Simulation summary

| crystal | case | theory | Si–Se interatomic distance (4 closest Se neighbours) [Å] | Si–Se stretching force constant for the 4 nearest Se neighbors [eV/Å²] |
|---|---|---|---|---|
| ZnSe | Si_Zn, charge state +2 | PBEsol | 2.33 | 6.6 |